{"compound": "calcite-type manganese carbonate", "method": "LDA", "net magnetic moment [μB/atom]": 0.0}
{"compound": "MgZnSe2", "space_group": "R-3m", "system": "+2% uniaxial strain along [0001], other dimensions held", "method": "PBEsol", "mean electron effective mass [m_e]": 0.20}